Within r2SCAN with HSE06 band edges, O replacing F in Sr2BN2F in Pnma, #62 (at the allowed chemical potentials that minimize its formation energy) (remark: further charges may be stable) is found to have a defect formation energy of the 0 charge state for E_F at the valence band edge of 2.05 eV and a defect formation energy of the -1 charge state for E_F at the valence band edge of 2.66 eV. Al on Si's site next to N on O's site in HfSiO4 in I41/amd was studied in hybrid DFT (HSE06) (remark: Al_Si–N_O(+6) has rearranged away from the named sites; Al_Si–N_O(+6) may not be converged; N_O(+5) may not be converged; the host may rearrange around N_O(+5)), where its binding energy E_b (> 0 is attractive) for Al_Si^{1+} + N_O^{5+} → (Al_Si-N_O)^{6+} equals 4.51 eV. Cu in an interstitial position in c-boron nitride (at the allowed chemical potentials that minimize its formation energy) was studied in r2SCAN with HSE06 band edges, where its formation energy (E_F = E_g/2) equals 13.93 eV. Within r2SCAN+U, the (132) facet of MnFe3O5 in Cmcm, #63 (terminated by O (out of FeO), with Fe (out of FeO) and O beneath) is found to have a depth of empty surface states below the conduction band minimum of 0.25 eV and a directionally averaged tensile surface stress of 1.4 N/m.